## zinc-blende GeSi [No. 216], point defect Rh_Si, modeled as ordered, uncharged defect, 1 unpaired e⁻
HSE06 results
remark: rough, as its electronic state depends on the k-points
minimum principal value of the onsite force-constant tensor Φii of the rhodium atom: 12.9 eV/Å²
intermediate principal value of the onsite force-constant tensor Φii of the rhodium atom: 12.9 eV/Å²
maximum principal value of the onsite force-constant tensor Φii of the rhodium atom: 15.3 eV/Å²

## ZnTe (F-43m) at a substitutional I doping level of 5.6×10²⁰ cm⁻³ (Te-site dopant fraction x = 3.12%), ordered doping with neutral centers, lattice parameters constrained to undoped r2SCAN+rVV10 values, excluding spin-orbit coupling
LAK on r2SCAN geometries results
remark: not checked against measurements
Fermi level relative to the conduction band minimum in the rigid-band model of the undoped host with the same number of electrons: 0.483 eV
g(EF) of the undoped host in the rigid-band model at equal electron concentration: 4.2e+21 per eV per cm³

## 4H-SiC, point defect Ir_Si, 4H, charge state -2, S = 3/2, hexagonal Si site, approximately C_3v symmetry
HSE06 results
total carbon spin population: 1.08 electrons
total iridium spin population: 1.29 electrons
total silicon spin population: 0.63 electrons

## clean Ge(100)-p(2×2) with buckled dimers, C atom (in C2H6N; bonded to 3 H and N; one of 2 alike) of reacted Ta(NMe2)5 (split into C8H24N4Ta (on Ge) and C2H6N (on Ge)), adsorbed at a surface density of 0.78 × 10¹⁴ per cm²
r2SCAN ΔSCF on r2SCAN+rVV10 geometries results
remark: not checked against measurements; other products may be lower
C 1s binding energy shift with respect to C bonded to 3 H and N in gaseous pentakis(dimethylamido)tantalum: -0.69 eV
initial-state part of the C 1s shift (relative to C bonded to 3 H and N in gaseous Ta(NMe2)5): 0.89 eV
final-state (screening) part of the C 1s shift (relative to C bonded to 3 H and N in gaseous Ta(NMe2)5): -1.58 eV

## rocksalt Al0.75Sc0.25N co-doped with 8.33% Si on the cation sublattice and 8.33% C on the anion sublattice, stress-free, Al32Sc12Si4C4N44 SQS supercell, one configuration
r2SCAN results
remark: the same calculation in r2SCAN+rVV10 missed its lab check
energy above the wurtzite phase: 302.0 meV per formula unit

## diamond (C), point defect O_C, charge -1, Cs but nearly C2v symmetry, atom: the defect's O, with 2 C as neighbours
r2SCAN results
largest wavenumber from the one-atom partial Hessian (rest of the lattice frozen): 844 1/cm
Einstein wavenumber along the intermediate principal axis (all other atoms fixed): 681 1/cm
lowest principal Einstein frequency of the atom with the rest of the lattice held fixed: 363 1/cm

## MgZnO2, Pmc2₁ phase, with 6.25% of Mg replaced by Hf (1.3 × 10^21 cm^-3), ordered-alloy model without spin-orbit coupling, periodic arrangement of neutral dopant atoms, undoped bulk r2SCAN cell dimensions
LAK on r2SCAN geometries results
remark: not checked against measurements
M_rms·V_cell for dopant scattering of electrons (q = 0.74 Å⁻¹, states 1.26 eV from Ec): 59 eV Å³

## amorphous In-Zn oxide (In:Zn = 2:1), O atom (of a hydroxyl; neighbours In at 2.21 Å (which has 6 O), In at 2.27 Å (5 O); H at 0.970 Å; 0.97 Å from the defect) at interstitial H (charge -1; as a hydroxyl; nearest metals Zn at 2.3 Å, In at 2.5 Å, In at 2.7 Å, In at 2.8 Å and In at 2.9 Å)
r2SCAN ΔSCF results
remark: a learned potential made the glass; it may ionize in a larger cell; metals trap two of the electrons, and in HSE06 such forms are almost never as stable as charge +1; without the cell's charged background, about 0.2 eV higher per unit of positive charge
EB(O 1s) − ⟨EB(O 1s, defect-free film)⟩: 1.10 eV

## Be-Hf co-doped wurtzite GaN with 4.17% Be and 4.17% Hf on the cation sites, stress-free, Ga44Be2Hf2N48 SQS supercell, one configuration
r2SCAN+rVV10 results
mean Z* of N normal to the c axis: -2.64 e
mean BEC of N along c: -2.79 e

## Ge interstitial in amorphous SiOCN with an H content of 11%, q = +1, EF = Eg/2 above the VBM, average of the lowest-energy sites of all cells
r2SCAN+rVV10 on r2SCAN geometries results
remark: not checked against measurements; the glass is a bond-switching model
E_sol (ref. bulk Ge): 2.61 eV
solution energy referenced to the isolated Ge atom: -1.45 eV

## amorphous phase of In-Ga-Zn-O with 2:1:2 cation stoichiometry, Zn atom (bonded to 4 O; 2.80 Å from the defect) at an O vacancy holding one H (charge -1; as H on metal; the missing O was bonded to 1 Ga and 3 Zn; nearest metals Zn at 1.7 Å, Ga at 2.1 Å, Zn at 2.5 Å, Zn at 2.8 Å and In at 2.8 Å)
r2SCAN results
remark: not checked against measurements; a learned potential made the glass; it may ionize in a larger cell; metals trap two of the electrons, and in HSE06 such forms are almost never as stable as charge +1; without the cell's charged background, about 0.2 eV higher per unit of positive charge; with the core hole its sign may differ
Zn 1s binding energy shift in the initial-state approximation, relative to the Zn mean in the pristine film: 0.39 eV
initial-state Zn 1s core-level binding energy shift relative to the same atom in the defect-free structure: 0.21 eV

## aqueous cleavage of the Si-Si bond of SiF3-SiH2BH3⁻ (a cluster model of boron-doped silicon) by F⁻, 3 additional explicit water molecules, 1 M etchant, associative mechanism
PBE0-D3(BJ)/SMD//B3LYP-D4 results
remark: this method missed its lab check; the change with temperature is unreliable; continuum solvation is poor at so high a charge; a lower path may exist
log10 of the pseudo-first-order Eyring rate constant per bond in s⁻¹ at 80 °C and 1 mol/L etchant: -8.3

## cubic Y2O3 [Ia-3], Ge on Y's site next to interstitial H, charge -1, spin 1/2, on the Y site with 6 O at a mean 2.28 Å, about C1 symmetry, nucleus: O with 1 Ge at 1.92 Å and 3 Y at 2.23 to 2.39 Å, 1.92 Å from the atom with the most spin
HSE06 results
remark: this charge is never the stable one
isotropic ¹⁷O hyperfine constant A_iso: -3.10 MHz
anisotropic ¹⁷O hyperfine coupling constant b (A∥ = a + 2b): -7.83 MHz
e²qQ/h for ¹⁷O: -2.29 MHz
asymmetry parameter of the electric-field-gradient (EFG) tensor: 0.23
∫(ρ↑ − ρ↓) dV over the atom's Voronoi cell: 0.054 electrons
net s-electron spin within the atom's projector augmented-wave sphere: 0.001 electrons

## wurtzite AlN [No. 186], point defect K_Al, charge -1, spin 1/2, about Cs symmetry, nucleus: K with 5 N at 2.29 to 3.10 Å, part of the defect, 2.29 Å from the atom with the most spin
r2SCAN on HSE06 geometries results
remark: the isotropic part lacks core polarization
isotropic hyperfine constant a_iso of potassium-39: 9.80 MHz
b for ³⁹K (A∥ = a + 2b): 7.60 MHz

## gaseous TiC18H33N7, the monomer of Ti2(C7H12N3)4(NtBu)2 (C7H12N3 has SMILES C1CN=C2[N-]CCCN2C1), from the crystal with space group Pbca, 4 formula units per primitive cell
rev-vdW-DF2 results
dipole moment μ: 1.02 D

## amorphous GaZnO_x (Ga/Zn = 2/1), Zn atom (bonded to 4 O; 3.42 Å from the defect) at an O vacancy (charge 0; the missing O was bonded to 3 Ga; nearest metals Ga at 1.4 Å, Ga at 1.6 Å, Ga at 2.0 Å, Zn at 3.4 Å and Ga at 3.5 Å)
r2SCAN results
remark: not checked against measurements; a learned potential made the glass; with the core hole its sign may differ
Zn 1s binding energy shift in the initial-state approximation, relative to the Zn mean in the pristine film: 0.03 eV
initial-state Zn 1s core-level binding energy shift relative to the same atom in the defect-free structure: -0.14 eV

## sapphire (Al2O3), Hf_Al–H_i pair, charge -2, atom: Hf with 1 H at 1.83 Å, 6 O at 2.05 to 2.26 Å and 1 Al at 2.56 Å, part of the defect
r2SCAN ΔSCF results
remark: such values missed their lab check, which had only other elements; the frozen core may make Hf's shifts 10 to 20% too large
Hf 4f core-level shift with respect to Hf_Al in the +1 charge state: -4.22 eV
initial-state Hf 4f binding-energy shift with respect to the Hf_Al defect with charge +1: -3.72 eV
final-state component of the Hf 4f CLS (vs. Hf_Al with q = +1): -0.50 eV

## wurtzite InN [No. 186], point defect Ag_i
DD-RSH-CAM results
remark: a lower state may be missing; this method missed its lab check
maximum stable charge state: 1 e
lowest value of q among the stable charge states: 0.00 e

## monoclinic ZrO2 [No. 14], N_O–Ta_Zr pair, charge +1, spin 1/2, on the O site with 3 Zr at a mean 2.09 Å, about C1 symmetry, nucleus: Zr with 6 O at 2.06 to 2.25 Å and 1 N at 2.18 Å, 2.18 Å from the atom with the most spin
HSE06 results
remark: this charge is never the stable one
∫(ρ↑ − ρ↓) dV over the atom's Voronoi cell: 0.002 electrons
net s-electron spin within the atom's projector augmented-wave sphere: -0.002 electrons
integrated d spin density inside the atomic PAW sphere: -0.003 electrons
f component of the site's PAW-sphere spin magnetisation: 0.001 electrons

## amorphous In-Ga-Zn oxide (In:Ga:Zn = 1:4:1), O atom (bonded to 3 Ga; 2.82 Å from the defect) at an O vacancy with one H 2.6 Å away (charge -1; as H on metal; the missing O was bonded to 1 In and 2 Ga; the metals nearest to the vacant site are Ga at 1.4 Å, In at 1.9 Å, Ga at 2.1 Å, Zn at 3.1 Å and Ga at 3.4 Å)
HSE06 on r2SCAN geometries results
remark: such values missed their lab check; a learned potential made the glass; metals trap two of the electrons, and in HSE06 such forms are almost never as stable as charge +1
¹⁷O NMR quadrupolar coupling parameter C_Q: 4.91 MHz

## reaction CNH* → NH* + C* on Al/Cu-terminated η2-CuAl(001) (axes b < c < a)
rev-vdW-DF2 results
remark: this method missed its lab check; the surface itself rearranges
barrier height from the adsorbed reactant to the transition state: 1.18 eV

## amorphous HfO2 on amorphous In2O3, In atom (bonded to 5 O at 2.03 to 2.28 Å; 4.2 Å from the defect's centre; 3.1 Å into the amorphous In2O3 from the interface) at an O vacancy with added N (charge +5; 0.4 Å into the amorphous In2O3 from the interface) in a stack
HSE06 ΔSCF results
remark: atoms' shifts narrowly missed their lab check; one small model of the interface; includes a wider rearrangement of the stack; an unsure alignment; atoms move off their sites; the passivant doesn't stay bonded at the defect; a lower structure may be missing
In 3d core-level shift (CLS) referenced to the same atom in the defect-free cell: 0.54 eV

## added Co atom in a-SrTiO3, for q = +2, averaged over cells with only the lowest-energy site of each counted
r2SCAN results
remark: a learned potential made the glass
Bader charge of Co: 1.26 e
net magnetic moment (spin): 3 μB

## monoclinic HfO2, Nb_Hf–Zr_Hf pair, charge state 0, total spin 1/2, approximate point group C1
HSE06 results
total hafnium spin population: 0.03 electrons
total niobium spin population: 0.77 electrons
total oxygen spin population: 0.19 electrons
total zirconium spin population: 0.01 electrons